Q: What does rev-vdW-DF2 give for a single P-for-Ru substitution 4.3 Å under the terminating Al plane of RuAl(100) (remark: this method missed its lab check on pure metals)?
A: The formation energy of substitutional P at the Ru site relative to PH₃(g) − 3/2 H₂(g) and Ru(s) is 0.65 eV.